the pre-reaction complex for the gas-phase abstraction reaction ReF6 + H → ReF5 + HF (triplet) was studied in ωB97X-D3(BJ), where its d(Re–F) for the bond broken by the reaction equals 1.82 Å, its Mayer bond order of the Re–F bond broken in the reaction equals 1.07, its r(H–F) for the bond made in the reaction equals 3.86 Å and its Mayer bond order of the H–F bond formed in the reaction equals 0.00.
Within ωB97X-D3(BJ), the transition state of the gas-phase ligand exchange ReF6 + Al(CH3)3 → Re(CH3)F5 + Al(CH3)2F (doublet path) is found to have a r(Re–F) for the bond being broken of 1.92 Å, a Mayer bond order (MBO) of the Re–F bond being broken of 0.72, a r(Al–C) for the bond being broken of 1.99 Å, a Mayer bond order (MBO) of the Al–C bond being broken of 0.94, an incipient Re–C bond distance of 3.27 Å and a BO_Mayer(Re–C) of the forming bond of 0.17.
Within ωB97X-D3(BJ), gaseous ReF⁻ (sextet, anion of: rhenium monofluoride) is found to have a distance between the rhenium and fluorine atoms of 2.042 Å.
Within PBE0-D3(BJ), gaseous ReF3 is found to have a r(Re-F) between the central atom and the ligand of 1.811 Å, a central Re atomic charge from intrinsic atomic orbitals of 1.31 e and an atoms-in-molecules (AIM) charge of the central Re atom of 1.81 e.